{"compound": "thortveitite-type scandium disilicate", "system": "Ta(Sc), 1 in every 6 substituted", "method": "DFT-HSE06", "remark": "doubtful: it includes the strain energy of another functional's geometry", "substitution energy [eV]": 5.51}
{"compound": "perovskite lanthanum vanadite", "space_group": "Pnma, No. 62", "system": "P(O) (5-fold site), 1 in every 24 substituted", "method": "r²SCAN+D3(BJ)", "remark": "not the ground state; doubtful: it includes the strain energy of another functional's geometry", "substitution energy [eV]": 6.51}
{"compound": "copper zinc tin oxide Cu2ZnSnO4", "space_group": "C2/m, No. 12", "system": "Al(Zn), 1 in every 4 substituted", "method": "DFT-HSE06", "substitution energy [eV]": -2.27}
{"compound": "Ta3Ru4Al", "space_group": "R-3m", "system": "Nb substituting for Ta (8-fold site), 1 in 12", "method": "r²SCAN+rVV10", "substitution energy [eV]": 0.21}
{"compound": "Ti4BiN2S", "space_group": "P-6m2, No. 187", "system": "Zr(Ti) (site 1 of 2), 1 in every 16 substituted", "method": "DFT-r2SCAN", "substitution energy [eV]": 0.04}
{"compound": "TiBi4", "space_group": "C2/c", "system": "Hf substituting for Ti, 1 in 6", "method": "DFT-PBEsol", "substitution energy [eV]": 0.25}
{"compound": "Sn2Ge2SSe7", "space_group": "Pm", "system": "Al substituting for Ge (next to 2 S and 4 Se), 1 in 4", "method": "DFT (LDA)", "remark": "doubtful: it includes the strain energy of another functional's geometry", "substitution energy [eV]": -1.57}
{"compound": "Z-phase NbCrN", "system": "P(N), 1 in every 8 substituted", "method": "DFT-r2SCAN", "substitution energy [eV]": 4.23}
{"compound": "BaSi7P10", "space_group": "P1", "system": "Ge substituting for P (site 3 of 10), 1 in 20", "method": "DFT-PBEsol", "substitution energy [eV]": 1.36}
{"compound": "scandium rhodium carbide ScRh3C", "space_group": "Pm-3m, No. 221", "system": "Ti(Sc), 1 in every 8 substituted", "method": "DFT-HSE06", "remark": "doubtful: it includes the strain energy of another functional's geometry", "substitution energy [eV]": 1.67}
{"compound": "manganese rhodium selenide Mn3Rh2Se8", "space_group": "C2/m, No. 12", "system": "Co(Rh), 1 in every 4 substituted", "method": "MACE-MPA-0 (machine-learned potential)", "remark": "not the ground state", "substitution energy [eV]": 0.41}
{"compound": "potassium indium chloride KInCl3", "space_group": "R3, No. 146", "system": "Ga(In) (site 1 of 2), 1 in every 8 substituted", "method": "DFT-r2SCAN", "substitution energy [eV]": 0.43}
{"compound": "Mg4LaCu intermetallic", "space_group": "P-62m, No. 189", "system": "Ag(Mg) (next to 2 Cu, 2 La and 8 Mg), 1 in every 24 substituted", "method": "DFT-r2SCAN", "substitution energy [eV]": -0.10}
{"compound": "strontium aluminum niobate", "space_group": "I4/m, No. 87", "system": "As(O) (site 1 of 2), 1 in every 24 substituted", "method": "DFT-HSE06", "remark": "doubtful: it includes the strain energy of another functional's geometry", "substitution energy [eV]": 9.37}
{"compound": "Au3InBi2 intermetallic", "space_group": "C2/m, No. 12", "system": "Zn(In), 1 in every 6 substituted", "method": "PET-MAD-S 1.6 (machine-learned potential)", "substitution energy [eV]": 0.40}
{"compound": "niobium silicide Nb10Si7", "space_group": "P-31m, No. 162", "system": "As(Si) (6-fold site), 1 in every 14 substituted", "method": "DFT-r2SCAN", "substitution energy [eV]": -0.07}
{"compound": "tetradymite-type Sb2SeTe2", "system": "Ca(Sb), 1 in every 14 substituted", "method": "r²SCAN+D3(BJ)", "remark": "doubtful", "substitution energy [eV]": -3.31}
{"compound": "MoFeRh14 intermetallic", "space_group": "P4/mmm, No. 123", "system": "Pd(Rh) (site 2 of 5), 1 in every 28 substituted", "method": "BEEF-vdW", "remark": "doubtful: it includes the strain energy of another functional's geometry", "substitution energy [eV]": -0.02}
{"compound": "MgZrNi2Bi2", "space_group": "Fdd2", "system": "Ta substituting for Zr, 1 in 4", "method": "DFT-PBEsol", "substitution energy [eV]": 2.00}
{"compound": "La4N2Se3", "space_group": "C2/c, No. 15", "system": "Sb(Se) (14-fold site), 1 in every 12 substituted", "method": "DFT-HSE06", "substitution energy [eV]": 3.51}
{"compound": "ringwoodite (magnesium orthosilicate)", "system": "Cd(Mg), 1 in every 16 substituted", "method": "r²SCAN+rVV10", "substitution energy [eV]": 4.41}
{"compound": "ilmenite CdSnO3", "space_group": "R-3", "system": "N substituting for O, 1 in 24", "method": "DFT-PBEsol", "substitution energy [eV]": 4.72}
{"compound": "Pt2Ag3 intermetallic", "space_group": "R-3m, No. 166", "system": "Cd(Ag) (next to 6 Ag and 6 Pt), 1 in every 21 substituted", "method": "rev-vdW-DF2", "remark": "doubtful: it includes the strain energy of another functional's geometry", "substitution energy [eV]": -0.47}
{"compound": "cobalt nickel silicide CoNiSi", "space_group": "Pnma, No. 62", "system": "Mg(Co), 1 in every 8 substituted", "method": "DFT-HSE06", "remark": "doubtful: it includes the strain energy of another functional's geometry", "substitution energy [eV]": -0.45}
{"compound": "Li3ClI2", "space_group": "Imm2, No. 44", "system": "Se(I), 1 in every 10 substituted", "method": "r²SCAN+D3(BJ)-ATM", "remark": "doubtful: it includes the strain energy of another functional's geometry", "substitution energy [eV]": 2.24}
{"compound": "beta1-trinickel silicide", "system": "Rh(Si), 1 in every 8 substituted", "method": "DFT (LDA)", "remark": "doubtful: it includes the strain energy of another functional's geometry", "substitution energy [eV]": 3.15}
{"compound": "α′-gallium(III) sulfide", "space_group": "Cc, No. 9", "system": "Hf(Ga) (site 2 of 2), 1 in every 12 substituted", "method": "DFT-PBEsol", "substitution energy [eV]": -0.27}
{"compound": "yttrium hafnium nitride Y4HfN5", "space_group": "I4/m, No. 87", "system": "P(N) (next to 2 Hf and 4 Y), 1 in every 15 substituted", "method": "DFT-HSE06", "substitution energy [eV]": 2.08}
{"compound": "Sn4S3Se5", "space_group": "P3m1, No. 156", "system": "P(Se) (site 2 of 5), 1 in every 15 substituted", "method": "HSE06+D3(BJ)", "remark": "doubtful: it includes the strain energy of another functional's geometry", "substitution energy [eV]": 2.23}
{"compound": "Co3AsO8", "space_group": "R-3m, No. 166", "system": "Bi(As), 1 in every 4 substituted", "method": "r²SCAN+rVV10", "substitution energy [eV]": 2.44}
{"compound": "Rh2Pt9Au intermetallic", "space_group": "P4/mmm, No. 123", "system": "Zn(Rh), 1 in every 4 substituted", "method": "MACE-MPA-0 (machine-learned potential)", "substitution energy [eV]": -1.41}
{"compound": "Ge6Si5C", "space_group": "Pm, No. 6", "system": "Al(Si) (site 2 of 5), 1 in every 10 substituted", "method": "PET-MAD-S 1.6 (machine-learned potential)", "substitution energy [eV]": 0.62}